Simulation summary

Within DFT-r2SCAN, rhombohedral AcRhH₆ [R3̄m] is found to have a formation energy from the elements of -0.57 eV/atom.
monoclinic Sr₆S₅ [C2/m] was studied in DFT-r2SCAN, where its calculated smallest direct gap equals 0.450 eV.
trigonal Ba₂H₃Br [P3̄m1] was studied in PET-OMat-S (machine-learned potential) (remark: without LO-TO splitting), where its maximum zone-center phonon frequency (no LO-TO splitting) equals 869 cm⁻¹.
Within HSEsol, MgHgZn2Te4 [Cm] is found to have a calculated VBM–CBM gap of 1.36 eV.
Within SevenNet-l3i5 (machine-learned potential), hexagonal Au₂Cu₃In [P6̄m2] is found to have a bulk modulus K of 112 GPa.
trigonal Cu₂Al₃ [P3̄m1] was studied in HSE03, where its calculated VBM–CBM gap equals 0.00 eV.
trigonal Mg₃In₂ [P3̄m1] was studied in PET-MAD-S 1.6 (machine-learned potential), where its C11 equals 49.15 GPa, its C12 equals 41.94 GPa, its C13 equals 26.07 GPa, its C33 equals 63.98 GPa and its C44 equals 0.40 GPa.
Within rMS-RPBEl, monoclinic AlB₅P₅As [Pm] (-1% uniaxial strain along [010]) is found to have a density of states within about 0.4 eV of the Fermi energy of 0.069 states/eV per atom, a strain energy of 1.252 meV per atom and a σ (uniaxial, tension positive) of -2.511 GPa.